Simulation summary

[rev-vdW-DF2] 4-layer stack of BN in Ab Bc Ca Ac stacking, stacking listed bottom to top, anions in uppercase (remark: not checked against measurements): interlayer gap d between layers 1 and 2 from the bottom, measured between facing atomic planes = 3.272 Å, interlayer gap d between layers 2 and 3 from the bottom, measured between facing atomic planes = 3.264 Å, interlayer gap d between layers 3 and 4 from the bottom, measured between facing atomic planes = 3.289 Å